First-principles data

- MgY<sub>2</sub>Rh<sub>3</sub> (P-3m1), (10-10) slab, 4.0 Å thick: r2SCAN+SOC WF 3.02 eV
- Pt<sub>2</sub>Cu (I4/mmm), (001) slab, 22.3 Å thick: SCAN+rVV10 WF 5.93 eV
- Y<sub>4</sub>BiTe<sub>3</sub> (I4/mmm), (100) slab, 9.2 Å thick: DFT-PBEsol WF 3.07 eV
- Ti<sub>6</sub>In<sub>2</sub>N (P-3m1), (10-10) slab, 10.2 Å thick: DFT (r2SCAN) WF 4.22 eV
- SrPd<sub>4</sub>Si<sub>2</sub> (P4<sub>2</sub>/mnm), (001) slab, 9.4 Å thick: hybrid DFT (HSE06) WF 3.59 eV
- CaPd<sub>4</sub>In<sub>2</sub>, (100) surface slab, film thickness ~8 Å, plane indexed on the ordered lattice, Ga replacing the outermost In atoms: HISS WF 4.35 eV
- Sc<sub>2</sub>Ni<sub>2</sub>Zn (Immm), (010) slab, 7.7 Å thick: r2SCAN+rVV10 WF 3.96 eV
- rock-salt YSb (Fm-3m), (001) slab, 12.2 Å thick: r2SCAN+rVV10 WF 4.12 eV
- Sc4CoSb (C2/c), (010) surface, 12.2 Å film: DFT-PBEsol WF 3.48 eV
- Ti<sub>5</sub>Zn<sub>4</sub>Al (P4/mmm), (101) slab, 8.3 Å thick: DFT (r2SCAN) WF 4.04 eV
- Sb<sub>6</sub>STe<sub>8</sub>, neutral vacancy on the antimony sublattice (site 3 of 3) in a sheet, simulation box of 30 atoms: hybrid DFT (HSE06) (remark: doubtful) WF 5.55 eV
- Ti<sub>5</sub>Cu (Cmmm), (100) slab, 4.0 Å thick: hybrid DFT (HSE06) WF 3.71 eV
- Ta5Nb2Ni6 (R-3m), (10-11) surface, 8.3 Å film: DFT-PBEsol WF 4.37 eV
- MgAg<sub>8</sub>Sn<sub>2</sub> (C2/m), (110) slab, 7.9 Å thick: vdW-DF2 WF 4.22 eV
- Hf<sub>4</sub>SiP (P4/mcc), (101) slab, 4.0 Å thick: DFT (r2SCAN) WF 3.51 eV
- BaSrAu<sub>4</sub>, (100) surface slab, film thickness ca. 7 Å, Miller–Bravais indices {11-20} in the underlying hexagonal lattice: hybrid DFT (HSE06) WF 3.13 eV